Calculated properties

Zr$_3$TiN$_4$ [Pm-3m]
functional: DFT-r2SCAN
permittivity at 633 nm (ε1): -12
permittivity at 633 nm (ε2): 2.0

Ca$_4$AgZn$_3$ [R-3m]
functional: DFT-r2SCAN
permittivity at 633 nm (ε1): -3.4
permittivity at 633 nm (ε2): 4.7